Simulation summary

clean Co(0001) surface, C atom (in C4H9S; bonded to 2 H, C and S) of reacted BuSH (split into C4H9S (on Co) and H (on Co)), adsorption density 1.19 nm⁻² | PBEsol ΔSCF on r²SCAN+rVV10 geometries (remark: its lab check passed, but had no case like this; other products may be lower) | E$_B$(C 1s) (E$_F$ = 0, calibrated to one experimental line): 284.65 eV
diamond cubic Si, Ga-vacancy complex (Ga$_\text{Si}$–V$_\text{Si}$), net magnetization 1 μB (q = 0), 2 μB (q = -1) | HISS (remark: the spin is unsure; such values missed their lab check) | relaxation energy in charge state 0, from the equilibrium geometry of charge state -1: 0.12 eV | Huang–Rhys factor on the q = 0 potential energy surface, starting from the q = -1 structure: 9.8 | ħω_eff, charge state q = 0, along the 0/-1 configuration coordinate: 12 meV | relaxation energy in charge state -1, from the equilibrium geometry of charge state 0: 0.24 eV | Huang–Rhys factor on the q = -1 potential energy surface, starting from the q = 0 structure: 16 | ħω_eff, charge state q = -1, along the 0/-1 configuration coordinate: 15 meV
polar orthorhombic (Pca21) HfO2 with Ce on 6.25% of the cation sites, (001) film at -3% biaxial strain, one quasi-random Hf30Ce2O64 cell | DFT (LDA) (remark: not checked against measurements) | a: 5.044 angstrom | unit-cell edge b: 4.856 angstrom | c: 5.142 angstrom
gas-phase reaction HfCl4 + Si(OCH3)(OSiH3)3 → Hf(OSi(OSiH3)3)Cl3 + CH3Cl, second reactant: a molecular model of a methoxy group; surface modeled: silica | ωB97M-V//ωB97X-D3(BJ) (remark: another of the model's groups binds in the highest saddle, which may lie too low) | Eckart tunneling correction factor for the highest transition state at 100 °C: 1.2 | Eckart tunneling correction factor for the highest transition state at 200 °C: 1.1 | Eckart tunneling correction factor for the highest transition state at 300 °C: 1.1 | Eckart tunneling correction factor for the highest transition state at 400 °C: 1.1